- amorphous phase of In-Ga-Zn-O with 1:4:1 cation stoichiometry, O atom (bonded to 3 Ga; 3.20 Å from the defect) at an O vacancy (charge +2; the missing O was bonded to 1 In, 1 Ga and 1 Zn; nearest metals Zn at 2.2 Å, In at 2.4 Å, Ga at 2.7 Å, Ga at 3.2 Å and Ga at 3.8 Å): r²SCAN (remark: not checked against measurements; a learned potential made the glass; without the cell's charged background, about 0.2 eV higher per unit of positive charge; with the core hole its sign may differ) initial-state O 1s binding energy relative to the average for oxygen in the defect-free film -0.05 eV, O 1s BE shift (initial state only, same atom, defective minus pristine) -0.04 eV